Al2LiO4Pt [P-3m1, no. 164] | DFT-PBE | mass density: 7.01 g/cm3 | energy above the lowest-energy combination of other phases: 29 meV per atom | cohesive energy: 5.63 eV atom⁻¹ | density of states at the Fermi energy: 0.07 per eV per atom
Co4SbTh [F-43m, no. 216] | DFT-r2SCAN | mass density: 10.21 g/cm3 | cohesive energy: 4.50 eV atom⁻¹
LiBiS2 [R-3m] | r2SCAN+rVV10 | mass density: 5.49 g/cm3 | energy above the lowest-energy combination of other phases: -9 meV per atom | cohesive energy: 3.45 eV atom⁻¹
AuInSe2 [I-42m, no. 121] | DFT-HSE06 | calculated lowest direct bandgap: 2.72 eV
FeBr3 [R-3] | r2SCAN+U+rVV10 | mass density: 4.47 g/cm3 | energy above the lowest-energy combination of other phases: -29 meV per atom; vs observed: density = 4.5 g/cm³ (hexagonal)
GdMg [P4/mmm, no. 123] | r2SCAN+rVV10 | heat of formation: -0.09 eV atom⁻¹
KCrCl3 [P212121] | r2SCAN+U | mass density: 2.65 g/cm3 | energy above the lowest-energy combination of other phases: -13 meV per atom
CMn2PrSi [Cmcm, no. 63] | DFT-PBE | heat of formation: -0.36 eV atom⁻¹